Simulation summary

HSE06 (partly with r²SCAN force constants) + T-matrix and Boltzmann transport run on 4H-silicon carbide, Cd at the Si position, 4H polytype, hexagonal (h) Si site, charge +1, 3 unpaired electrons, no free-carrier scattering, 1e20 defects/cm³, averaged over directions (remark: the same calculation in r2SCAN missed its lab check on dopants that give free carriers; the defect's scattering is probably a little low; leaves out scattering by the defect's spin or reorientation; from a small supercell, whose images affect the defect strongly) finished: phonon heat conductivity at a temperature of 200 K = 230 W/(m·K), phonon heat conductivity at a temperature of 400 K = 127 W/(m·K), phonon heat conductivity at a temperature of 600 K = 91.8 W/(m·K)
r²SCAN molecular dynamics run on adsorbate-free amorphous Al2O3, one impact of a neutral 15 eV Ar atom, incident along the normal, aimed at a point 0.1 Å from the middle of the widest gap between the top atoms, on a line that passes 0.60 Å from O 1.6 Å below the top and 1.78 Å from Al 1.7 Å below the top, slab at 0 K (remark: one trajectory, not a mean; a learned potential made the glass) finished: maximum depth d_max of Ar below the topmost host atom (negative above it) = 1.04 Å, closest-approach distance r_min of the projectile to any aluminum atom = 2.23 Å, closest-approach distance r_min of the projectile to any oxygen atom = 1.84 Å, maximum recoil energy Er,max of Al slab atoms = 0.70 eV, maximum recoil energy Er,max of O slab atoms = 4.66 eV
hybrid DFT (HSE06) run on α-quartz silicon dioxide (space group P3221), complex of Hf at the Si position and S at the O position, in its lowest form at each charge (remark: not checked against measurements) finished: ΔEf (q = 0) at a hydrostatic volume change ΔV/V0 = -1.5% = 138 meV, ΔEf (q = 0) at a hydrostatic volume change ΔV/V0 = +1.5% = -134 meV, E_form(ε_biax = -2%) − E_form(ε_biax = 0), (001) plane, q = 0 = 352 meV, E_form(ε_biax = +2%) − E_form(ε_biax = 0), (001) plane, q = 0 = -335 meV, formation enthalpy change of the defect in charge state 0 with uniaxial loading along [100] to -1% strain, preferred orientation = 16 meV, formation enthalpy change of the defect in charge state 0 with uniaxial loading along [100] to +1% strain, preferred orientation = -121 meV
LAK on r²SCAN geometries run on amorphous ternary oxide containing gallium and zinc in a mole ratio of 1 to 2, O atom (bonded to 2 Ga and 1 Zn at 1.86 to 1.96 Å) (the higher in coupling of 2 such), defect-free, quenched sample 5 (remark: such values missed their lab check; a learned potential made the glass; the sign means little, as η is near 1) finished: ¹⁷O quadrupolar coupling constant C_Q = 5.00 MHz
DFT (r2SCAN) run on Ru (ruthenium metal) (space group P63/mmc), Ar hopping between interstitial positions, at the highest saddle for diffusion in three dimensions, Ar next to 5 Ru finished: nearest Ar–Ru separation = 2.08 Å, separation of the argon atom from the closest ideal Ar-neighboring ruthenium lattice site = 1.56 Å, Ar hop length = 1.27 Å
HISS run on a Si vacancy near the interface of HfO2/SiO2 on Si(001), 7.2 Å into the Si from interface 1, the upper (001) face of Si against SiO2, at a site bonded to 4 Si, Fermi level at the VBM of Si, against Si (remark: one site in one model; not checked against measurements) finished: E_f (q = -2) = 6.80 eV
hybrid DFT (HSE06) run on InGaZnO4 (space group P2/m), Li on Zn's site next to Sn on Ga's site, Ga and Zn ordered in rows, charge +1, spin 1/2, about C1 symmetry, nucleus: In with 6 O at 2.15 to 2.24 Å, 4.61 Å from the atom with the most spin finished: quadrupolar coupling constant CQ of ¹¹⁵In = 200 MHz, η_EFG = 0.48, integrated spin magnetization in the atom's Voronoi volume = 0.000 electrons, Ns↑ − Ns↓ in the atom's PAW sphere = -0.001 electrons, atomic d spin population ρd (PAW sphere) = 0.001 electrons
PBEsol ΔSCF on HSE06 geometries run on ZrO2/SiO2 on Si(001), O atom (bonded to 2 Si at 1.64 to 1.66 Å with an angle of 142°; 3.2 Å from the defect's centre; at the Si/SiO2 interface at the channel's upper face) at interstitial H (charge -1; 2.8 Å into the amorphous SiO2 from the Si/SiO2 interface at the channel's upper face) in a stack (remark: atoms' shifts narrowly missed their lab check; one small model of the interface; atoms move off their sites) finished: shift in the oxygen 1s binding energy from its average in the interior of the amorphous SiO2 on the channel's upper face in the structure without the defect = -1.05 eV, initial-state part of the O 1s shift relative to the mean line inside the amorphous SiO2 on the channel's upper face without the defect = -0.01 eV, final-state ΔEB of O 1s relative to the mean line in amorphous SiO2 on the channel's upper surface without the defect = -1.04 eV
r²SCAN+rVV10 run on amorphous Y2O3, reaction Y-O + NH3 → Y-NH2 + H-O of one molecule with one Y-O bond, at one 2.44 Å bond picked as typical, with the attacked Y bonded to 6 O, and the leaving O to 4 Y at angles of 100°, 106° and 142° to the bond (remark: not checked against measurements; a learned potential made the glass; other bonds change too; the search is unsure in glasses with a metal; counted from a lower form of the glass) finished: encounter complex energy relative to the infinitely separated molecule and glass = -0.04 eV
one-shot HSE06 on r²SCAN+rVV10 orbitals and geometries run on a free-standing (100) film of 6 cation layers cut from polar orthorhombic (Pca21) Hf0.5Zr0.5O2, polar axis c, Hf and Zr in alternate planes, with 1 × (O added as a peroxide) on each face per 26 Å² cell (remark: not checked against measurements; the bare film is only metastable) finished: energy to add oxygen from O2 to the adsorbate-free film as peroxide, per added atom (negative if downhill) = 0.254 eV, ΔIP vs. bare film (bulk VBM reference, mean of both surfaces) = -0.15 eV
r²SCAN + T-matrix and Boltzmann transport run on wurtzite gallium(III) nitride, interstitial Zn atom, neutral, 1e20 defects/cm³ (remark: this method missed its lab check) finished: mean defect scattering rate of 1 THz phonons = 0.13 ns⁻¹, mean defect scattering rate of 1.5 THz phonons = 0.82 ns⁻¹, mean defect scattering rate of 2 THz phonons = 3.9 ns⁻¹, mean defect scattering rate of 3 THz phonons = 140 ns⁻¹, mean defect scattering rate of 4 THz phonons = 110 ns⁻¹, mean defect scattering rate of 6 THz phonons = 100 ns⁻¹
r²SCAN+rVV10 run on layered hexagonal (held flat) AlN with Mg on 16.7% of the cation sites and Zr on 16.7% of the cation sites, clamped to the wurtzite phase's (0001) plane at +2% biaxial strain, one quasi-random Al32Mg8Zr8N48 cell (remark: not checked against measurements) finished: energy above the wurtzite film = 139.2 meV per formula unit
DFT (r2SCAN) run on hydroxylated monoclinic HfO2(-111), with 2.3 terminal OH, 2.3 bridging OH and 2.3 H2O per nm², recoil ejection of H from the surface, kick along the outward normal to the H atom, which has 1 H-O bond to the surface and is outermost, 1.31 nm² cell at 0 K finished: r(H–O) of the bond to the substrate prior to the kick = 0.96 Å, net atomic charge from Bader analysis of the H atom about to be kicked = 0.59 e, mean Bader charge ⟨q_O⟩ of its bonding partners before the recoil = -1.28 e
DFT (PBEsol) run on supported Sn_4 cluster on Mo(110) with a half-monolayer (2×1) adlayer of O in 3-fold hollows, lowest form found, unreacted with the surface (remark: the same calculation in r2SCAN+rVV10 missed its lab check; a larger cell may hold a lower, longer shape) finished: binding energy per atom relative to isolated adatoms (positive = bound) = -0.09 eV, E_detach (one atom to an isolated adatom) = -0.38 eV, binding energy relative to separate adsorbed clusters of 2 and 2 atoms (positive if bound) = -0.46 eV
rev-vdW-DF2 run on CH2CHNCCH2/CoSi2(110) with mixed Co/Si termination (remark: this method missed its lab check on binding energies; the surface itself rearranges) finished: harmonic Gibbs free energy of adsorption at 10 Pa and 200 °C = -1.35 eV, harmonic Gibbs free energy of adsorption at 10 Pa and 300 °C = -1.01 eV, harmonic Gibbs free energy of adsorption at 10 Pa and 400 °C = -0.68 eV
ωB97M-V//ωB97X-D3(BJ) run on gas-phase ion-pair formation e⁻ + MnCp(CO)2(N2) → Mn(CO)2(N2)⁺ + Cp⁻ + e⁻ (remark: not checked against measurements) finished: 0 K thermochemical limit for the reaction = 8.47 eV